PBE run on TiRuO4 in #65 finished: volume = 10.8 A^3/atom